First-principles data

Within DFT (r2SCAN), the S 2p core level of zinc-blende ZnS (space group F-43m) (reference: 2H-TaS2, in space group 194) is found to have a BE relative to the VBM of 161.01 eV, a ΔBE of 0.20 eV, an initial-state contribution to the binding energy shift of -0.59 eV and a final-state screening contribution to the chemical shift of 0.78 eV.
Within DFT (r2SCAN), the Te 3d core level of rhombohedral GeSb2Te4 (reference: NiTe2, in space group 164) is found to have a BE relative to the VBM of 572.59 eV, a ΔBE of -0.03 eV, an initial-state contribution to the binding energy shift of -0.30 eV and a final-state screening contribution to the chemical shift of 0.27 eV.
Within hybrid DFT (HSE06), the Ba 3d5/2 core level of Ba3V4O13 (space group C2/c) is found to have a BE relative to the VBM of 772.97 eV.
The S 2p3/2 core level of SO3 (space group P21/c) was studied in hybrid DFT (HSE06), where its BE relative to the VBM equals 165.35 eV.